Simulation summary

formula; space group; case; theory; remark; result
ZnMoO4; P2/c; As substituting for Zn, 1 in 4; PBEsol; doubtful: differences from other cells or methods may come from unequal k-meshes, smearings or other settings; largest spin moment on one atom 0.224 μB
gamma-SrRh2As2; -; tin on the arsenic site, 1-in-10 replacement; MACE-MPA-0 (machine-learned potential); -; substitution energy 0.35 eV
Cr3PdN; R-3m, rhombohedral; copper on the palladium site, 1-in-7 replacement; r2SCAN; -; "density of states within about 0.4 eV of the Fermi level 0.957 states/eV per atom; spin polarisation near the Fermi level 37.87 %; net spin moment of the cell 40.25 μB; largest spin moment on one atom 1.926 μB"
Y8C3NS4; R-3m, rhombohedral; -; r2SCAN; -; "lattice constant a 7.390 Å; lattice constant c 18.93 Å"
In4GaB3Sb8; P3m1, trigonal; -; r2SCAN; -; "density 5.775 g/cm³; mean distance to the nearest neighbour 2.488 Å; lattice constant a 8.441 Å; lattice constant c 7.156 Å; mean distance from B to its 4 nearest neighbours 2.430 Å; mean distance from Ga to its 4 nearest neighbours 2.718 Å"
TiAl2; I41/amd, tetragonal; tungsten on the titanium site, 1-in-8 replacement; r2SCAN; -; "lattice constant a 3.937 Å; lattice constant c 24.11 Å; mean distance from the doped site to its 12 nearest neighbours 2.808 Å; change in volume per atom -0.844 %"
RhTeBr; P3m1, trigonal; -; PBE0; -; "calculated widest gap near the Fermi level 2.139 eV; calculated gap between filled and empty levels 2.139 eV"
CaBi2O6; P-31m, trigonal; neutral bismuth vacancy, supercell of 27 atoms; HSE06; -; calculated gap between filled and empty levels 0.000 eV
LaRu4Cu3O12; Im-3; S substituting for O, 1 in 24; HSE06; doubtful: the cell isn't fully relaxed; substitution energy 1.98 eV
CaTlTeI; R3m, rhombohedral; two-dimensional crystal, 1-layer; LDA; -; cleavage energy 0.27 J/m²
SrY4Se5; R-3m; -; PBEsol; -; formation energy -1.90 eV per atom
Sr2RuGaN; P4/mmm, tetragonal; neutral strontium vacancy, 30-atom supercell, referenced to the pure elements; PBEsol; -; formation energy 0.60 eV